DFT results

an isolated Ru adatom on Cu(111) with 25% Mg in the top layer was studied in transition-state theory on PBEsol with r2SCAN+rVV10's prefactor (remark: not checked against measurements; functionals disagree on its spin; the added element's arrangement is assumed), where its per-path rate constant for hopping in the lowest-barrier direction at 25 °C equals 0.0053 s⁻¹, its per-path rate constant for hopping in the lowest-barrier direction at 100 °C equals 5.0 s⁻¹, its per-path rate constant for hopping in the lowest-barrier direction at 250 °C equals 12000 s⁻¹ and its per-path rate constant for hopping in the lowest-barrier direction at 400 °C equals 920000 s⁻¹.
a single Pt adatom on a pseudomorphic Pt monolayer on Ru(0001) was studied in transition-state theory on r2SCAN+rVV10 (remark: not checked against measurements; the added element's arrangement is assumed), where its per-path rate constant for hopping in the lowest-barrier direction at 25 °C equals 1e+09 s⁻¹, its per-path rate constant for hopping in the lowest-barrier direction at 100 °C equals 4.5e+09 s⁻¹, its per-path rate constant for hopping in the lowest-barrier direction at 250 °C equals 2.4e+10 s⁻¹ and its per-path rate constant for hopping in the lowest-barrier direction at 400 °C equals 6e+10 s⁻¹.
Within transition-state theory on RPBE with r2SCAN+rVV10's prefactor, an isolated Ru adatom on Mo(110) with 25% Ta in the top layer (remark: not checked against measurements; the added element's arrangement is assumed) is found to have a per-path rate constant for hopping in the lowest-barrier direction at 25 °C of 0.025 s⁻¹, a per-path rate constant for hopping in the lowest-barrier direction at 100 °C of 15 s⁻¹, a per-path rate constant for hopping in the lowest-barrier direction at 250 °C of 23000 s⁻¹ and a per-path rate constant for hopping in the lowest-barrier direction at 400 °C of 1.4e+06 s⁻¹.